Calculated properties

We ran PBE0-D3(BJ)//ωB97X-D3(BJ) on the gas-phase bond fission of MoF3 yielding MoF2 + F (remark: not checked against measurements) and found that its bond dissociation energy at 0 K is 5.33 eV. We ran ωB97M-V//ωB97X-D3(BJ) on the gas-phase dissociation RuCp(CO) → Ru(CO) + Cp (remark: not checked against measurements) and found that its bond dissociation energy at 0 K is 3.56 eV. When the gas-phase bond fission of PbI2 yielding PbI + I is calculated with ωB97M-V//ωB97X-D3(BJ) (remark: not checked against measurements), the bond dissociation energy at 0 K is 2.17 eV. When the gas-phase bond fission of PCl5 yielding PCl4 + Cl is calculated with r²SCAN-D4//ωB97X-D3(BJ) (remark: not checked against measurements), the bond dissociation energy at 0 K is 2.21 eV. We ran B2GP-PLYP-D3(BJ)//ωB97X-D3(BJ) on the gas-phase dissociation WO(OMe) → WO + OCH3 (remark: not checked against measurements; a ground state's spin is unsure) and found that its bond dissociation energy at 0 K is 4.44 eV. When the gas-phase dissociation BCl(PH3) → B(PH3) + Cl is calculated with PBE0-D3(BJ)//ωB97X-D3(BJ) (remark: not checked against measurements; a ground state's spin is unsure; the neutral has a lower form), the bond dissociation energy at 0 K is 4.65 eV. When the gas-phase dissociation IrCp(CO)(PMe3) → Ir(CO)(PMe3) + Cp is calculated with B2GP-PLYP-D3(BJ)//ωB97X-D3(BJ) (remark: not checked against measurements), the bond dissociation energy at 0 K is 4.27 eV. We ran ωB97M-V//ωB97X-D3(BJ) on the reaction Si2H5(NiPr2)(g) → SiH2(NiPr2)(g) + SiH3(g) (parent molecule: (diisopropylamino)disilane) (remark: not checked against measurements) and found that its bond dissociation energy at 0 K is 3.18 eV. We ran PBE0-D3(BJ)//ωB97X-D3(BJ) on the gas-phase bond fission of N2O yielding NO + N (parent molecule: nitrous oxide) (remark: not checked against measurements) and found that its bond dissociation energy at 0 K is 5.11 eV. When the gas-phase dissociation SiBr(OMe)2 → SiBr(OMe) + OCH3 is calculated with ωB97M-V//ωB97X-D3(BJ) (remark: not checked against measurements), the bond dissociation energy at 0 K is 2.68 eV. We ran B2GP-PLYP-D3(BJ)//ωB97X-D3(BJ) on the reaction Pt(PF3)(g) → Pt(g) + PF3(g) (remark: not checked against measurements; includes a large, rough spin-orbit shift; a ground state's spin is unsure) and found that its bond dissociation energy at 0 K is 3.09 eV. When the gas-phase dissociation VCl3(SMe) → VCl2(SMe) + Cl is calculated with B2GP-PLYP-D3(BJ)//ωB97X-D3(BJ) (remark: not checked against measurements), the bond dissociation energy at 0 K is 3.78 eV. We ran CCSD(T)//ωB97X-D3(BJ) on the gas-phase dissociation SiMe(OEt)2 → SiMe(OEt) + OEt (remark: not checked against measurements; a structure keeps a stray imaginary mode) and found that its bond dissociation energy at 0 K is 3.35 eV. When the gas-phase bond fission of RuCl(CO) yielding Ru(CO) + Cl is calculated with PBE0-D3(BJ)//ωB97X-D3(BJ) (remark: not checked against measurements; a ground state's spin is unsure), the bond dissociation energy at 0 K is 3.59 eV. We ran B2GP-PLYP-D3(BJ)//ωB97X-D3(BJ) on the gas-phase dissociation Se(SiMe3)Cl → SeCl + SiMe3 (remark: not checked against measurements) and found that its bond dissociation energy at 0 K is 3.38 eV. We ran PBE0-D3(BJ)//ωB97X-D3(BJ) on the gas-phase bond fission of TiOBr2 yielding TiOBr + Br (remark: not checked against measurements) and found that its bond dissociation energy at 0 K is 3.81 eV.